DFT results

[r2SCAN molecular dynamics] InGaZnO4, recoiling O atom, layered, Ga/Zn-ordered structure, axes b < a < c, bonded to 2 Ga and 2 Zn, 182-atom cell at 0 K, kicked along [0.73 1 0.09], 38° from pointing at a bonded neighbour, on a line that passes 0.5 Å from the O atom 3.2 Å ahead, one trajectory after a recoil of 15.7 eV: final distance of the struck atom from its site = 2.9 Å